DFT results

SiO<sub>2</sub>(101) (α-cristobalite, 4.9 single silanols/nm²), band of the Si-O stretch of OH bonded to Hf and Si (mixed with the motion of the slab's own bonds; one mode per cell) at the reacting site before the step O-HfCl3* + H2O → O-HfCl2(OH)* + HCl (earlier: HfCl4 binds at O-H and loses Cl as HCl), in-plane cell area of 1.6 nm² / DFT (PBEsol) (remark: not checked against measurements; less sure, as it couples to atoms that were held; rough, from few k-points) / infrared intensity (per cell, summed over both in-plane directions) 500 km/mol
α-Al<sub>2</sub>O<sub>3</sub>(0001) (hydroxylated, bridging OH: 15.3 nm⁻²), band of the antisymmetric Mo-F stretch of F bonded to Mo (mixed with the bend of OH bonded to two Al; the higher in wavenumber of 2 such; one mode per cell) at the reacting site after the step O-H* + MoF6 → O-MoF5* + HF, in-plane cell area of 1.4 nm² / DFT (PBEsol) (remark: not checked against measurements; the product may have lower forms; less sure, as it couples to atoms that were held) / infrared intensity (per cell, field normal to the surface) 3.8 km/mol
otherwise hydrogen-saturated 2×1 silicon (001) surface, band of the scissor of GeH2 bonded to two Si (one mode per cell) at the reacting site before the step Cl* + H* → HCl(g) (with one atom from each of two neighbouring top atoms that aren't dimerised (GeH-Cl and GeH-H); each site atom also has an outer H), in-plane cell area of 2.4 nm² / DFT (PBEsol) (remark: not checked against measurements; rough, from few k-points) / infrared intensity (per cell, summed over both in-plane directions) 1.4 km/mol
β-Si<sub>3</sub>N<sub>4</sub>(0001) with 6.0 NH<sub>2</sub>/nm² and 6.0 NH/nm², band of the C-H stretch of CH3 bonded to N (the 2nd highest in wavenumber of 4 such; one mode per cell) at the reacting site after the step N-H* + Hf(NEtMe)4 → N-Hf(NEtMe)3* + HNEtMe, in-plane cell area of 1.5 nm² / r2SCAN+rVV10 (remark: not checked against measurements; the product may have lower forms) / infrared intensity (per cell, field normal to the surface) 2.1 km/mol